Computed values

O-covered Ir(111) (0.25 ML, fcc sites, 2×2), surface Ir atom (bonded to 9 Ir, and to O of the adsorbate; 1.2 Å below the adsorbate-free surface's top heavy atom) beside intact adsorbed H2O2, adsorbed at a surface density of 0.98 × 10¹⁴ per cm²
functional: r²SCAN+rVV10
remark: at best metastable, as a reacted form is lower
lower end of the Ir–Ir bond-length range: 2.70 Å
maximum bond distance r_max(Ir–Ir): 2.73 Å
length of the Ir-O bond to the adsorbed species: 2.19 Å